1. Ca6Pb2NF (Fm-3m): mBEEF energy of formation -1.31 eV/atom
2. InGaAl2Sb2As2 (Cm): WC (remark: doubtful: it includes the strain energy of another functional's geometry) energy of formation -0.06 eV/atom
3. Ti6ZnGa (Pm-3): r²SCAN energy of formation -0.24 eV/atom
4. Ag4Zn2SnGeS8 (P1): r²SCAN energy of formation -0.51 eV/atom
5. YPdAgGe2 (I-4m2): PBEsol energy of formation -0.64 eV/atom
6. In4AlAs4Sb (R3m): PBEsol energy of formation -0.19 eV/atom
7. B5N4P (I-4): r²SCAN energy of formation -0.81 eV/atom
8. Ta2VPt (P4/mmm): OFR2 energy of formation -0.33 eV/atom
9. Y2AsO2 (I4/mmm): LDA energy of formation -2.98 eV/atom
10. Ti4CN2 (I-4m2): PBEsol energy of formation -1.44 eV/atom
11. HfIr2Zn (P4/mmm): HSE06 energy of formation -0.85 eV/atom
12. SrMgNBr (R-3m): LDA energy of formation -1.59 eV/atom
13. Sc5Co4Cu (P4/mmm): PBEsol energy of formation -0.35 eV/atom
14. ZnCdAl2Cl8 (P1): optB88-vdW (remark: doubtful: it includes the strain energy of another functional's geometry) energy of formation -1.53 eV/atom
15. GePbC3 (R-3m): optB88-vdW energy of formation 1.21 eV/atom
16. MgHgZn2S4 (R3m): PBEsol energy of formation -0.79 eV/atom
17. V2Al (Cmcm): r²SCAN energy of formation -0.20 eV/atom
18. stannite-type Cu2CdSnTe4: HSE06 (remark: doubtful: it includes the strain energy of another functional's geometry) energy of formation -0.35 eV/atom
19. CoPtGe2Si2 (R-3m): LDA (remark: doubtful: it includes the strain energy of another functional's geometry) energy of formation -0.37 eV/atom
20. CaTiPt2In (I-4m2): PBEsol energy of formation -0.70 eV/atom
21. OsSi4P4 (P1): PBEsol energy of formation -0.37 eV/atom
22. Ag2HgSbTe4 (I-42m): PBEsol energy of formation 0.01 eV/atom
23. Ni2HfGe2 (I4/mmm): optB88-vdW energy of formation -0.38 eV/atom
24. Sn5S2SeTe2 (C2/m): SOGGA (remark: doubtful: it includes the strain energy of another functional's geometry) energy of formation -0.36 eV/atom